Q: What does DFT-r2SCAN give for KReF6 (R-3m)?
A: The mean Bader effective charge QB of K is 0.93 e, the mean Bader effective charge QB of Re is 2.92 e and the mean Bader effective charge QB of F is -0.64 e.

Q: What does r2SCAN+U+rVV10 give for Cs5V2Cl12 (P-1)?
A: The net magnetic moment μ is 0.16 μB per atom.

Task: estimate the r2SCAN+U result for CdCeCl₆Na (P3̄1c).
Answer: centroid of the occupied Cl 3p PDOS (E_VBM = 0) -2.92 eV

Q: What does DFT-r2SCAN give for Mg₃Ni (P4₂/mnm)?
A: The wavelength of the reflectance dip is 630 nm and the reflectivity at the dip is 57 %.

Task: estimate the DFT-HSE06 result for Br₂ClCs₆F₃ (C2/m).
Answer: calculated minimum direct energy gap 5.74 eV, calculated band gap with SOC 5.61 eV and calculated minimum direct band gap with spin-orbit coupling 5.61 eV

Q: What does DFT-r2SCAN give for P₂Pd₈Sr (C2/m)?
A: The average interband ε₂ between 800 and 2500 nm is 38.

Q: What does DFT-r2SCAN give for CoGeTi (P6̄2m)?
A: The ε2^inter(3 eV) is 25 and the ε2^inter(5 eV) is 9.9.

Q: What does DFT-r2SCAN give for AgCu₂Ga₈ (C2/m)?
A: The bare Drude plasma energy is 6.15 eV, the lowest bare plasma energy over all polarisations is 5.82 eV, the position of the lowest plasmon resonance is 13.30 eV, the localized surface plasmon resonance quality factor −ε1/ε2 at 633 nm is 0.94, the αs (opaque sample) is 19 % and the visible light transmission (VLT) through a 10 nm film is 12 %.

Q: What does DFT-r2SCAN give for Ca₂Si₆Sr (C2/m)?
A: The average Bader volume per Sr atom is 19.2 Å3, the average Bader volume per Ca atom is 14.7 Å3 and the average Bader volume per Si atom is 25.1 Å3.

When ZnGeAs2 (chalcopyrite, I-42d) is measured, the hole mass is 0.4 m_e.
Task: estimate the HSE06 + SOC result for zinc germanium arsenide (P4̄m2).
Answer: electron effective mass along the lightest direction 0.13 m_e, largest eigenvalue of the electron effective-mass tensor 0.16 m_e, electron effective mass for density of states calculations 0.24 m_e, conduction-band effective DOS at 300 K 2.9e+18 cm^-3, mh* 0.31 m_e and effective mass of holes mh along the lowest-mass direction 0.26 m_e

Q: What does DFT-r2SCAN give for H₅La₂Rh₂ (Imma)?
A: The formation energy per atom is -0.63 eV per atom.

Q: What does r2SCAN + SOC give for F₂HgO₃W (P2₁/m)?
A: The Eg (r2SCAN+SOC) is 3.56 eV.

Q: What does DFT-r2SCAN give for PtSnO4 (I41md)?
A: The ratio of bulk to shear moduli (K/G) is 2.64, the longitudinal sound velocity is 6.14 km/s, the vt is 3.08 km/s, the Debye sound velocity vD is 3.45 km/s, the Debye temperature is 455 K and the κL,min is 1.3 W/mK.

Q: What does DFT-r2SCAN give for Co₂IrRh (I4̄m2)?
A: The abs(m_spin) on Co (SOC) is 1.96 μ_B, the abs(m_spin) on Rh (SOC) is 0.17 μ_B, the abs(m_spin) on Ir (SOC) is 0.37 μ_B and the spin contribution to the total magnetic moment with SOC is 4.20 μB per formula unit.

Q: What does r2SCAN shifted to the HSE06 gap + SOC give for SrAt2·2H2O (C2/c)?
A: The long-wavelength refractive index is 2.07, the high-frequency dielectric constant ε∞ is 4.30, the real part of the complex refractive index at 589 nm is 2.20, the birefringence in the long-wavelength limit is 0.033, the birefringence Δn at 589 nm is 0.049 and the photon energy hν at the 1 per micron onset of direct absorption is 2.58 eV.

Q: What does DFT-r2SCAN give for LaPd₂Sn₂ (I4/mmm)?
A: The average Bader volume per La atom is 24.1 Å3, the average Bader volume per Pd atom is 22.1 Å3 and the average Bader volume per Sn atom is 23.7 Å3.

Q: What does DFT-r2SCAN give for Ga₂Mg₄Sn₃ (P1̄)?
A: The formation energy per atom is -0.07 eV per atom.

Task: estimate the DFT-r2SCAN result for Fr₂H₄Mg (I4/mmm).
Answer: energy spacing of the two uppermost valence bands 0.26 eV

Task: estimate the r2SCAN+rVV10 result for K₄Pa₃Te₈U (R3̄m).
Answer: net magnetic moment μ 0.00 μB per atom

Q: What does DFT-r2SCAN give for AgCa₂FeN (P4/mmm)?
A: The ε2^inter(0.5 eV) is 16, the ε2^inter(0.75 eV) is 7.5, the ε2^inter(1 eV) is 8.8, the ε2^inter(1.25 eV) is 9.7, the ε2^inter(1.5 eV) is 13 and the ε2^inter(2 eV) is 16.

Task: estimate the DFT-r2SCAN result for Ca3Y4S8 (C2/m).
Answer: Fermi-level DOS projected onto Ca 3d orbitals (per eV per Ca atom) 0.19, Fermi-level DOS projected onto Y 4d orbitals (per eV per Y atom) 0.60 and Fermi-level DOS projected onto S 3p orbitals (per eV per S atom) 0.038

Q: What does DFT-r2SCAN give for RhPt2B (Cm)?
A: The DOS at the Fermi level (SOC included) is 0.61 per eV per atom and the cohesion energy calculated with SO coupling is 5.61 eV per atom.

Q: What does DFT-r2SCAN give for TaNb2Mo (I4/mmm)?
A: The C11 is 261 GPa, the C12 is 202 GPa, the C13 is 148 GPa, the C33 is 293 GPa, the C44 is 34.4 GPa and the C66 is 70.4 GPa.

Task: estimate the r2SCAN+rVV10 result for Ag2OF3 (P-1).
Answer: valence-band separation Ev1 − Ev2 within the VBM spin channel 0.13 eV

Task: estimate the r2SCAN+rVV10 result for ordered Rb₁.₅Na₀.₅PuSe₃ (C2/m).
Answer: effective electron mass in the b direction 9.2 m_e and electron effective mass me* along the a direction 26 m_e

Q: What does DFT-r2SCAN give for CaRuRhC2 (I-4m2)?
A: The 4d orbital population per Ru atom (occupied states) is 6.9, the normalized first moment of the occupied Ru 4d projected density of states about EF is -3.47 eV, the 4d orbital population per Rh atom (occupied states) is 7.8, the normalized first moment of the occupied Rh 4d projected density of states about EF is -3.93 eV, the 2p orbital population per C atom (occupied states) is 3.2 and the normalized first moment of the occupied C 2p projected density of states about EF is -4.73 eV.

Q: What does r2SCAN+U give for α-sodium manganese dioxide?
A: The electron effective mass for density of states calculations is 4.9 m_e, the conduction-band effective DOS at 300 K is 2.8e+20 cm^-3, the CB1–CB2 separation within the CBM spin channel is 1.21 eV, the mh* is 3.3 m_e, the hole DOS mass mdh is 9.3 m_e and the effective DOS Nv (T = 300 K) is 7.1e+20 cm^-3.

Q: What does DFT-r2SCAN give for BaSrIn2 (P4/mmm)?
A: The G-modulus is 17.7 GPa, the E-modulus is 43.9 GPa, the Poisson's ratio ν is 0.24, the mass density is 5.24 g/cc, the bulk modulus B is 28.1 GPa and the universal elastic anisotropy index is 1.4.

Q: What does DFT-r2SCAN give for CrIr₅P (P4/mmm)?
A: The electronic density of states at the Fermi level N(EF) is 0.53 per eV per atom.

Q: What does r2SCAN+U give for galaxite (manganese aluminate)?
A: The ratio of bulk to shear moduli (K/G) is 2.36, the longitudinal sound velocity is 8.66 km/s, the vt is 4.50 km/s, the Debye sound velocity vD is 5.04 km/s, the Debye temperature is 699 K and the κL,min is 2.1 W/mK.

Q: What does r2SCAN+U give for Fe₂O₄Tm (C2/m)?
A: The bulk modulus K is 167 GPa.

Task: estimate the DFT-r2SCAN result for Hf₃N₈Sc₃Ti (R3̄m).
Answer: bare plasma frequency ωpl 3.80 eV, rms electron group velocity at EF 7.49 ×10⁵ m/s, product of electrical resistivity ρ and carrier mean free path λ 25.6 ×10⁻¹⁶ Ω m², plasma frequency along the direction where it is lowest 3.79 eV, ħω_p (max) 3.81 eV and figure of merit ρλ along the optimal transport axis 25.3 ×10⁻¹⁶ Ω m²